Calculated properties

With HSE06 on r2SCAN geometries, we obtain for an O atom (bonded to 1 In, 1 Ga and 1 Zn; 3.32 Å from the defect) at an O vacancy (charge +2; the missing O was bonded to 2 Ga and 1 Zn; nearest metals Ga at 2.1 Å, Zn at 2.2 Å, Ga at 2.6 Å, Zn at 3.0 Å and In at 3.2 Å) in InGaZnO$_4$ in the amorphous phase (remark: such values missed their lab check; a learned potential made the glass) a ¹⁷O QCC (C_Q) of 5.69 MHz.
Calculations on an O atom (bonded to 2 In and 2 Ga at 1.89 to 2.27 Å) in a-InGaZnO (In:Ga:Zn = 2:1:2) (defect-free, quenched sample 4) with HSE06 on r2SCAN geometries (remark: such values missed their lab check; a learned potential made the glass) yield a ¹⁷O QCC (C_Q) of -2.64 MHz.
Calculations on an O atom (bonded to 1 In, 1 Ga and 2 Zn at 1.97 to 2.17 Å) in a-InGaZnO (In:Ga:Zn = 2:1:3) (defect-free, quenched sample 1) with r2SCAN (remark: such values missed their lab check; a learned potential made the glass) yield a ¹⁷O QCC (C_Q) of -3.14 MHz and an EFG asymmetry parameter η of 0.62.
Calculations on an O atom (bonded to 3 Ga; 3.09 Å from the defect) at an O vacancy (charge 0; the missing O was bonded to 2 In and 1 Ga; nearest metals Ga at 1.7 Å, In at 1.9 Å, In at 2.0 Å, Ga at 3.7 Å and In at 3.7 Å) in amorphous In-Ga oxide (In:Ga = 1:1) with LAK on r2SCAN geometries (remark: such values missed their lab check; a learned potential made the glass; the structure isn't a minimum in HSE06) yield a ¹⁷O QCC (C_Q) of 6.01 MHz.
Calculations on an O atom (bonded to 3 In and 1 Zn at 2.05 to 2.38 Å) in a-InGaZnO (In:Ga:Zn = 4:2:3) (defect-free, quenched sample 4) with r2SCAN (remark: such values missed their lab check; a learned potential made the glass) yield a ¹⁷O QCC (C_Q) of 2.18 MHz and an EFG asymmetry parameter η of 0.71.
Calculations on an O atom (bonded to 3 Ga at 1.88 to 1.91 Å) in amorphous In-Ga oxide (In:Ga = 1:5) (defect-free, quenched sample 1) with HSE06 on r2SCAN geometries (remark: such values missed their lab check; a learned potential made the glass) yield a ¹⁷O QCC (C_Q) of 6.22 MHz.
With r2SCAN, we obtain for an O atom (bonded to 3 In; 3.76 Å from the defect) at an O vacancy holding one H (charge +1; as H on metal; the missing O was bonded to 4 In; nearest metals In at 2.1 Å, In at 2.2 Å, In at 2.3 Å, In at 3.0 Å and Ga at 3.3 Å) in amorphous InGaO_x (In/Ga = 3/1) (remark: such values missed their lab check; a learned potential made the glass) a ¹⁷O QCC (C_Q) of 3.56 MHz and an EFG asymmetry parameter η of 0.57.
With LAK on r2SCAN geometries, we obtain for an O atom (bonded to 1 In and 3 Zn; 2.71 Å from the defect) at interstitial H (charge -1; as a hydroxyl; nearest metals Zn at 2.5 Å, Zn at 2.5 Å, Zn at 2.6 Å, Ga at 2.7 Å and In at 2.8 Å) in a-InGaZnO (In:Ga:Zn = 1:1:2) (remark: such values missed their lab check; a learned potential made the glass; metals trap two of the electrons, and in HSE06 such forms are almost never as stable as charge +1; includes a lasting rearrangement of the glass) a ¹⁷O QCC (C_Q) of 4.00 MHz.
Calculations on an O atom (neighbours Zn at 1.90 Å (which has 3 O), Zn at 1.92 Å (3 O), Zn at 1.97 Å (4 O), Zn at 2.08 Å (4 O); 2.61 Å from the defect) at an O vacancy (charge +2; the missing O was bonded to 1 Ga and 3 Zn; nearest metals Zn at 2.3 Å, Zn at 2.4 Å, Ga at 2.7 Å, Zn at 2.7 Å and Zn at 3.2 Å) in amorphous Ga-Zn oxide (Ga:Zn = 1:5) with LAK on r2SCAN geometries (remark: such values missed their lab check; a learned potential made the glass) yield a ¹⁷O QCC (C_Q) of 2.08 MHz and an EFG asymmetry parameter η of 0.78.
Calculations on an O atom (bonded to 2 Ga and 2 Zn at 1.90 to 2.12 Å) in amorphous GaZnO_x (Ga/Zn = 2/1) (defect-free, quenched sample 1) with LAK on r2SCAN geometries (remark: such values missed their lab check; a learned potential made the glass) yield a ¹⁷O QCC (C_Q) of -2.12 MHz.
With r2SCAN, we obtain for an O atom (bonded to 2 In and 2 Ga at 1.97 to 2.27 Å) in a-InGaZnO (In:Ga:Zn = 10:1:1) (defect-free, quenched sample 3) (remark: such values missed their lab check; a learned potential made the glass) a ¹⁷O QCC (C_Q) of 1.77 MHz and an EFG asymmetry parameter η of 0.41.
With HSE06 on r2SCAN geometries, we obtain for an O atom (bonded to 2 In and 1 Ga; 3.48 Å from the defect) at interstitial H (charge -1; as a hydroxyl; nearest metals Zn at 2.2 Å, Ga at 2.5 Å, Ga at 2.7 Å, In at 2.8 Å and Ga at 3.0 Å) in a-InGaZnO (In:Ga:Zn = 1:3:2) (remark: such values missed their lab check; a learned potential made the glass; it may ionize in a larger cell; metals trap two of the electrons, and in HSE06 such forms are almost never as stable as charge +1; includes a lasting rearrangement of the glass) a ¹⁷O QCC (C_Q) of 5.39 MHz.
Calculations on an O atom (bonded to 3 Ga at 1.84 to 2.26 Å) in Ga$_2$O$_3$ in the amorphous phase (defect-free, quenched sample 4) with LAK on r2SCAN geometries (remark: such values missed their lab check; a learned potential made the glass; the sign means little, as η is near 1) yield a ¹⁷O QCC (C_Q) of -4.31 MHz.
Calculations on an O atom (bonded to 1 In and 3 Zn; 3.15 Å from the defect) at interstitial H (charge +1; as a hydroxyl; nearest metals Zn at 2.5 Å, Zn at 2.5 Å, Zn at 2.6 Å, Zn at 2.7 Å and Zn at 2.8 Å) in amorphous In-Zn oxide (In:Zn = 1:5) with r2SCAN (remark: such values missed their lab check; a learned potential made the glass; includes a lasting rearrangement of the glass) yield a ¹⁷O QCC (C_Q) of 2.48 MHz and an EFG asymmetry parameter η of 0.26.
With r2SCAN, we obtain for an O atom (bonded to 2 In and 1 Ga; 2.97 Å from the defect) at an O vacancy holding one H (charge -1; as H on metal; the missing O was bonded to 3 In and 1 Ga; nearest metals In at 1.8 Å, In at 2.4 Å, Ga at 2.6 Å, In at 3.5 Å and In at 3.6 Å) in a-InGaZnO (In:Ga:Zn = 2:1:1) (remark: such values missed their lab check; a learned potential made the glass; it may ionize in a larger cell; metals trap two of the electrons, and in HSE06 such forms are almost never as stable as charge +1; includes a lasting rearrangement of the glass) a ¹⁷O QCC (C_Q) of 5.05 MHz and an EFG asymmetry parameter η of 0.53.
Calculations on an O atom (bonded to 1 In and 2 Ga; 2.82 Å from the defect) at an O vacancy holding one H (charge +1; as H on metal; the missing O was bonded to 1 In and 3 Ga; nearest metals Ga at 2.1 Å, Ga at 2.1 Å, In at 2.2 Å, Ga at 2.4 Å and Ga at 3.2 Å) in amorphous InGaO_x (In/Ga = 1/2) with HSE06 on r2SCAN geometries (remark: such values missed their lab check; a learned potential made the glass) yield a ¹⁷O QCC (C_Q) of 5.19 MHz.
Calculations on an O atom (bonded to 3 In and 1 Ga; 2.74 Å from the defect) at interstitial H (charge -1; as H on metal; nearest metals In at 1.8 Å, In at 2.2 Å, In at 2.5 Å, In at 3.0 Å and In at 3.2 Å) in amorphous InGaO_x (In/Ga = 2/1) with LAK on r2SCAN geometries (remark: such values missed their lab check; a learned potential made the glass; usually not the lowest form at this charge; includes a lasting rearrangement of the glass) yield a ¹⁷O QCC (C_Q) of 2.05 MHz.
With r2SCAN, we obtain for an O atom (neighbours Ga at 1.87 Å (which has 4 O), Zn at 1.88 Å (3 O), Zn at 1.91 Å (4 O); 2.86 Å from the defect) at an O vacancy (charge +2; the missing O was bonded to 2 In and 2 Zn; nearest metals In at 2.4 Å, Zn at 2.5 Å, Zn at 2.5 Å, In at 2.7 Å and Zn at 3.0 Å) in a-InGaZnO (In:Ga:Zn = 5:1:3) (remark: such values missed their lab check; a learned potential made the glass) a ¹⁷O QCC (C_Q) of 5.44 MHz and an EFG asymmetry parameter η of 0.38.
Calculations on an O atom (bonded to 3 In; 2.47 Å from the defect) at interstitial H (charge -1; as H on metal; nearest metals In at 2.0 Å, In at 2.0 Å, In at 2.6 Å, In at 2.8 Å and In at 3.4 Å) in amorphous In2O3 with r2SCAN (remark: such values missed their lab check; a learned potential made the glass; usually not the lowest form at this charge) yield a ¹⁷O QCC (C_Q) of 3.64 MHz and an EFG asymmetry parameter η of 0.88.
With LAK on r2SCAN geometries, we obtain for an O atom (bonded to 1 Ga and 2 Zn; 3.62 Å from the defect) at an O vacancy (charge +2; the missing O was bonded to 1 In, 2 Ga and 1 Zn; nearest metals Ga at 2.4 Å, Zn at 2.5 Å, In at 2.5 Å, Ga at 2.8 Å and Ga at 3.6 Å) in amorphous In-Ga-Zn oxide (In:Ga:Zn = 1:2:1) (remark: such values missed their lab check; a learned potential made the glass) a ¹⁷O QCC (C_Q) of 5.29 MHz.
Calculations on an O atom (bonded to 3 In and 1 Zn at 2.02 to 2.34 Å) in a-InGaZnO (In:Ga:Zn = 3:2:1) (defect-free, quenched sample 1) with HSE06 on r2SCAN geometries (remark: such values missed their lab check; a learned potential made the glass) yield a ¹⁷O QCC (C_Q) of 3.47 MHz.
With LAK on r2SCAN geometries, we obtain for an O atom (bonded to 2 In, 1 Ga and 1 Zn; 3.08 Å from the defect) at an O vacancy holding one H (charge -1; as H on metal; the missing O was bonded to 4 In; nearest metals Ga at 1.7 Å, In at 1.7 Å, In at 1.8 Å, In at 3.2 Å and Zn at 3.6 Å) in a-InGaZnO (In:Ga:Zn = 4:1:1) (remark: such values missed their lab check; a learned potential made the glass; it may ionize in a larger cell; metals trap two of the electrons, and in HSE06 such forms are almost never as stable as charge +1; the sign means little, as η is near 1) a ¹⁷O QCC (C_Q) of 1.18 MHz.
Calculations on an O atom (bonded to 1 Ga and 2 Zn; to 1 Ga and 3 Zn without the defect; 3.19 Å from the defect) at an O vacancy holding two H (charge 0; as two H on metals; the missing O was bonded to 2 Ga and 1 Zn; nearest metals Ga at 1.8 Å, Zn at 2.0 Å, Zn at 2.5 Å, Zn at 2.6 Å and Zn at 3.5 Å) in amorphous GaZnO_x (Ga/Zn = 1/2) with HSE06 on r2SCAN geometries (remark: such values missed their lab check; a learned potential made the glass; includes a lasting rearrangement of the glass) yield a ¹⁷O QCC (C_Q) of 3.85 MHz.
With r2SCAN, we obtain for an O atom (bonded to 3 In and 1 Zn; 3.69 Å from the defect) at interstitial H (charge -1; as a hydroxyl; nearest metals Zn at 2.4 Å, Zn at 2.6 Å, Zn at 2.7 Å, Zn at 2.7 Å and Zn at 2.9 Å) in amorphous In-Zn oxide (In:Zn = 1:1) (remark: such values missed their lab check; a learned potential made the glass; it may ionize in a larger cell; metals trap two of the electrons, and in HSE06 such forms are almost never as stable as charge +1; includes a lasting rearrangement of the glass) a ¹⁷O QCC (C_Q) of 2.66 MHz and an EFG asymmetry parameter η of 0.55.